According to a collision-limit estimate on CCSD(T)//PBE0-D3(BJ) with Lindemann falloff, the gas-phase reaction ZrI3 → ZrI2 + I (remark: not checked against measurements; a ground state's spin is unsure) has a log₁₀ kub (s⁻¹), upper bound at T = 300 °C and p(N2) = 100 Pa of -19.3. According to r²SCAN+rVV10, one H2O molecule in amorphous SiC:H dielectric whose H atomic fraction is 42% (represented by Si40C44H60) (most stable site in a single supercell, center 2.45 Å from the nearest unperturbed host atom, shortest guest–host distance d(H–H) = 1.74 Å, static) (remark: the glass is a bond-switching model) has a harmonic vibrational frequency of the guest's highest mode with the glass atoms frozen of 3770 1/cm, a 2nd highest guest harmonic frequency in the frozen-host approximation of 3630 1/cm, a 3rd highest harmonic frequency of the guest (host atoms fixed) of 1580 1/cm, a 4th highest harmonic vibrational wavenumber of the guest in the rigid glass of 480 1/cm, a 5th highest harmonic vibrational wavenumber of the guest in the rigid glass of 350 1/cm and a 6th highest harmonic vibrational wavenumber of the guest in the rigid glass of 280 1/cm. At the r²SCAN level, hexagonal BiAgCa (P6_3/mmc) (cell and coordinates from the r²SCAN meta-GGA) (remark: without dispersion, so weakly bound layers or chains may lie too far apart; its Fermi surface is small, so slight doping could change this greatly) shows a ballistic conductance per unit area across the (0001) plane of 0.00917 ×10¹⁵ S/m², a ballistic conductance per unit area across the (10-10) plane of 0.0192 ×10¹⁵ S/m², a ballistic conductance per unit area across the (11-20) plane of 0.0196 ×10¹⁵ S/m² and a ballistic conductance per unit area across the (10-11) plane of 0.0177 ×10¹⁵ S/m². At the CCSD(T)//ωB97X-D3(BJ) level, the gas-phase dissociative ionization e⁻ + n-C6H14 → CH3CHCH2CH2CH2CH3⁺ + H + 2 e⁻ (parent molecule: hexane) shows an Eth (thermochemical, 0 K) of 11.21 eV. According to HSE06 on r²SCAN+rVV10 geometries, centrosymmetric orthorhombic (Pbcn) Hf0.5Zr0.5O2 with Ti dopants on 3.12% of the metal sites (unstressed, disorder represented by a single Zr16Hf15TiO64 quasirandom cell) (remark: not checked against measurements) has an E_HOMO − E_HOMO(polar Pca2_1 phase), anion-aligned of -0.42 eV and a conduction-band offset relative to the polar Pca21 phase (anion-aligned) of 0.20 eV. According to r²SCAN + transition-state theory, an O vacancy in amorphous In-Ga oxide (In:Ga = 1:5) (mean over sites) (remark: a learned potential made the glass; not checked against measurements) has a log₁₀ Γv (Γv in s⁻¹), minimum-barrier vacancy hop, charge +2, T = 100 °C of 3.7, a log₁₀ Γv (Γv in s⁻¹), minimum-barrier vacancy hop, charge +2, T = 250 °C of 6.4 and a log₁₀ Γv (Γv in s⁻¹), minimum-barrier vacancy hop, charge +2, T = 400 °C of 7.9. At the r²SCAN on r²SCAN+rVV10 geometries level, the reaction Si-N + HBr → Si-Br + H-N of one molecule with one Si-N bond in amorphous phase of Si2N2O (for a single 1.73 Å bond selected for its low transition-state energy, attacked Si coordinated by 1 O and 3 N, leaving N by 3 Si at 93° and 156° to that bond) (remark: the same calculation in r2SCAN+rVV10 missed its lab check on reaction energies; a learned potential made the glass; the attacked bond doesn't fully break) shows an energy of the product minus that of the free molecule plus the empty glass of 0.72 eV. According to ωB97M-V//ωB97X-D3(BJ), the gas-phase dissociative ionization e⁻ + OsOF → OsO + F⁺ + 2 e⁻ (remark: not checked against measurements; a ground state's spin is unsure; spin-contaminated; lacks the spin-orbit correction) has an Eth (thermochemical, 0 K) of 23.19 eV. According to LDA on r²SCAN+rVV10 geometries, a short-circuited V(001)/BaTiO3(001)/V(001) capacitor with a tetragonal P4mm film (16 cation planes thick, ending in TiO2 below and BaO above, bcc V strained to fit the film, abrupt single-domain model, polarized away from the top interface, reached by spontaneous reversal from the opposite polarity) (remark: the same calculation in HSE06 missed its lab check; the electrode is strained by up to 5.9%; carriers spilled into the film in r2SCAN+rVV10, so barriers and fields reflect a pinned band edge, not the interface) has a conduction-band offset from the electrode Fermi level (P away from the interface) of -0.47 eV, a Φn (P pointing toward the interface) of -0.05 eV, a p-type SBH (polarization away from the interface) of 2.25 eV and a hole Schottky barrier height with polarization pointing toward the interface of 1.83 eV. According to GGA-PBEsol, Ir_6 supported on β-Si3N4 (10-10) with 4.5 NH2 per nm² and 4.5 NH per nm² (no reaction with the surface) (remark: the same calculation in r2SCAN+rVV10 missed its lab check; may include a change of the surface itself; an atom lies within the surface; the flat form isn't level) has an energy of the heaped or upright form less the flat-lying form of -0.82 eV. At the rev-vdW-DF2//r²SCAN+rVV10 level, HfCl4 adsorbed on a full inhibitor layer of acetylacetone (enol) (bound by Hacac → C5H7O2* + ½ H2; 2.4 per nm²), less one molecule per cell, on bare Pt(111) (1.67 nm² cell) (remark: not checked against measurements) shows a non-dissociative adsorption energy (negative if bound) of -1.65 eV. According to a collision-limit estimate on CCSD(T)//PBE0-D3(BJ), the gas-phase reaction SiH → Si + H (remark: not checked against measurements) has a log10 k∞ (s⁻¹), upper bound, 200 °C of -17.7, a log10 k∞ (s⁻¹), upper bound, 300 °C of -12.0 and a log10 k∞ (s⁻¹), upper bound, 400 °C of -8.0. According to optB88-vdW//rev-vdW-DF2, CH2C(a) → CH2(a) + C(a), Al3Ta(110), Al termination (remark: the same calculation in rev-vdW-DF2 missed its lab check) has a forward activation barrier from the adsorbed reactant of 1.81 eV. According to LAK on r²SCAN geometries, an O atom (bonded to 1 In and 3 Zn; 3.50 Å from the defect) at interstitial H (charge +1; as a hydroxyl; nearest metals Zn at 2.4 Å, Zn at 2.4 Å, In at 2.5 Å, Ga at 2.6 Å and Ga at 2.9 Å) in amorphous InGaZnO4 quenched at 3 K/ps (remark: such values missed their lab check; a learned potential made the glass; includes a lasting rearrangement of the glass; the sign means little, as η is near 1) has a ¹⁷O quadrupolar coupling constant C_Q of -1.96 MHz. At the GGA-PBEsol level, a 2-atom Mo cluster on monolayer WS2 (unreacted with the surface) (remark: the same calculation in r2SCAN+rVV10 missed its lab check) shows an energy of the heaped or upright form less the flat-lying form of 0.31 eV. At the r²SCAN level, the vacancy–F complex (VO–FO) in rutile GeO2 (P4_2/mnm) (lowest-energy configuration for each charge state) (remark: not checked against measurements) shows a V_rel (q = 0) of 9.4 Å3. At the HSE06 on r²SCAN geometries level, an O atom (bonded to 3 In and 1 Zn; 3.56 Å from the defect) at interstitial H (charge -1; as a hydroxyl; nearest metals In at 2.5 Å, Zn at 2.6 Å, In at 2.7 Å, In at 2.7 Å and In at 3.0 Å) in amorphous In-Ga-Zn-O (In:Ga:Zn = 4:1:1) (remark: such values missed their lab check; a learned potential made the glass; it may ionize in a larger cell; metals trap two of the electrons, and in HSE06 such forms are almost never as stable as charge +1) shows a ¹⁷O quadrupolar coupling constant C_Q of -1.24 MHz. According to r²SCAN, the 11 non-hydroxyl O atoms (those within 4 Å of the defect) at interstitial H (charge +1; as a hydroxyl; nearest metals Ga at 2.4 Å, In at 2.6 Å, In at 2.9 Å, In at 2.9 Å and In at 3.1 Å) in amorphous In-Ga-Zn-O (In:Ga:Zn = 3:2:1) (remark: not checked against measurements; a learned potential made the glass; includes a lasting rearrangement of the glass; without the cell's charged background, about 0.2 eV higher per unit of positive charge) has a mean O 1s binding energy shift in the initial-state approximation, relative to the same atoms without the defect of 0.10 eV. At the transition-state theory on r²SCAN+rVV10 level, the ligand transfer O* + NbCl5 → O-NbCl4* + Cl*, which hands Cl to a top Zr atom (originally bonded to 6 O) on bare monoclinic ZrO2(-111) (1.33 nm² cell) (remark: not checked against measurements; a higher saddle may lie on the way) shows a base-10 logarithm of the forward rate constant in s⁻¹ at 150 °C, with the adsorbed state as the initial state of 7.6, a base-10 logarithm of the forward rate constant in s⁻¹ at 250 °C, with the adsorbed state as the initial state of 8.5 and a base-10 logarithm of the forward rate constant in s⁻¹ at 350 °C, with the adsorbed state as the initial state of 9.2. At the ωB97M-V//ωB97X-D3(BJ) level, gaseous RuH2(CO)⁺ (rearranged, cation of: carbonyldihydridoruthenium) (remark: a ground state's spin is unsure) shows a lowest-energy spin multiplicity of 2. At the RPBE on rescaled rev-vdW-DF2 geometries level, diffusion of N toward the bulk at the Al/Sc-terminated Al3Sc(111) surface (1.1 N atoms per nm², from the lowest-energy adsorption site to the lowest-energy subsurface site at depth ≤ 2.15 Å) (remark: not checked against measurements) shows an energy barrier for the entire pathway, neglecting zero-point vibrational energy of 0.50 eV. According to r²SCAN-D4//ωB97X-D3(BJ), the removal of CO from gaseous Rh(SiH3)(CO)4 to leave Rh(SiH3)(CO)3 (remark: not checked against measurements) has a bond dissociation energy at 0 K of 1.03 eV. According to HSE06 on r²SCAN geometries, an In atom (bonded to 5 O; 3.29 Å from the defect) at interstitial H (charge +1; as a hydroxyl; nearest metals Ga at 2.4 Å, In at 2.7 Å, Ga at 2.8 Å, In at 2.9 Å and In at 3.1 Å) in amorphous In-Ga-O with In:Ga = 1:1 (remark: such values missed their lab check, which had only other elements; a learned potential made the glass; includes a lasting rearrangement of the glass) has a ¹¹⁵In NQCC (C_Q) of 169 MHz. According to HSE06, La incorporated on the Hf sublattice (LaHf) in orthorhombic ordered Hf0.5Zr0.5O2 (Cmmm) (remark: a lower state may be missing; a charge may not be stable; not checked against measurements) has a no-phonon line energy for electron trapping by the defect in charge state 0 of 4.92 eV, a Franck–Condon shift for electron capture at charge 0 of 1.41 eV, an average phonon energy ⟨ħω⟩ for electron trapping at a defect of charge 0 of 48 meV, a Huang–Rhys factor S (lower bound, electron capture, q = 0) of 29.1, a classical CC-diagram barrier to nonradiative electron trapping by a defect of charge 0 of 2.19 eV and an emission peak energy for radiative electron capture in charge state 0 of 3.51 eV. According to B2GP-PLYP-D3(BJ)//ωB97X-D3(BJ), the process MoF2Cl(g) + e⁻ → MoFCl(g) + F⁺(g) + 2e⁻ (remark: not checked against measurements) has an Eth (thermochemical, 0 K) of 22.70 eV. According to r²SCAN ΔSCF on r²SCAN+rVV10 geometries, a Hf atom (bonded to 4 O) of gaseous tetramethoxohafnium (Hf(OMe)4) (isolated molecule) (remark: its lab check passed, but lacked some of these elements; less sure for a transition metal in a compound) has a ΔEB(Hf 4f7/2) relative to Hf bound to 4 Cl in HfCl4(g) of -2.74 eV, an initial-state contribution to the Hf 4f7/2 core-level shift relative to Hf bonded to 4 Cl in gas-phase HfCl4 of -3.01 eV and a Hf 4f7/2 final-state shift (screening part only) vs. Hf bonded to 4 Cl in HfCl4(g) of 0.27 eV. At the LDA level, a rutile cell of 8 TiO2 formula units in which silicon replaces 1 of the titanium atoms ((110) film clamped to the lattice of RuO2, space group P1, the ideal rutile cell's axes a ≤ b, single domain at 0 K and fixed strain) (remark: the same calculation in r2SCAN+rVV10 missed its lab check; a very soft mode makes the permittivity uncertain normal to the film; for one orientation of the dopants; the cell is polar, so this may be a frozen ferroelectric's response; undoped rutile TiO2 comes out much too soft) shows a lowest eigenvalue of ε(0) of 95.5, a median eigenvalue of the static permittivity tensor εs of 171 and a maximum static dielectric eigenvalue ε_max of 255. According to transition-state theory on optB88-vdW//r²SCAN+rVV10, the reaction MoO2Cl2 → MoOCl2* + O* at a full inhibitor layer of butanethiol (bound by BuSH → C4H9S* + ½ H2; 6.1 per nm²) on pristine Co(0001) (A = 1.47 nm², P = 10 Pa) (remark: not checked against measurements; from a constrained structure, not a true saddle; the inhibitors move aside, over an unknown barrier; the top may be a constrained point on the way into the layer; with estimated vibrations) has an activation energy of the reaction from the adsorbed state, from the local Arrhenius slope at 400 °C of 2.79 eV, a log k (base 10, k in s⁻¹) for the surface reaction from the adsorbed state at 400 °C of -8.1, a log10 of the rate constant of the reverse reaction in s⁻¹ at 400 °C of 4.5 and a log10 of the gross forward rate per site in s⁻¹ at 400 °C, not corrected for the reverse reaction of -17.1. At the r²SCAN+rVV10 level, a CuInP2S6-type monolayer of CuInP2S6 (relaxed from a polar start, dipole pointing up) (remark: not checked against measurements; another form is lower than the polar one) shows an energy of the valence band top at the Gamma point measured from the vacuum level above of -6.000 eV and a conduction band minimum at Γ relative to the top vacuum level of -3.917 eV. According to r²SCAN+rVV10, Li (single atom) / free-standing pristine 1L 1H-MoS2 (remark: this method missed its lab check) has an E_sheet + E_free atom − E_sheet+atom at the most stable site of 1.90 eV, an energy of the transition state for crossing the sheet, with the free atom as zero of 2.36 eV, a relative energy of the deepest site (zero: Li atom in its bulk) of -0.28 eV and an energy relative to bulk Li at the transition state for passing through of 3.98 eV. At the CCSD(T)//ωB97X-D3(BJ) level, the gas-phase dipolar dissociation e⁻ + SiH → Si⁺ + H⁻ + e⁻ (remark: not checked against measurements) shows an Eth (thermochemical, 0 K) of 10.44 eV. According to B3LYP-D4/C-PCM, the first transition state of the Si-N bond-breaking wet-etch reaction of Si(NHSiH3)2(OH)-NHSiH3 (SiN_x cluster model) with aqueous NH2O⁻ (3 further explicit waters, etchant at 1 mol/L, associative path; at this point: Si-O forms) has a Si–N_LG distance (LG: leaving group) of 1.726 Å, an imaginary frequency magnitude of 109 1/cm, an incipient Si–O bond length of 2.457 Å and a ∠(forming bond, bond to LG) of 80 °.